Calculations on yttrium palladium phosphide (YPdP) (F-43m) with RPA@r²SCAN yield a formation energy of -1.13 eV/atom.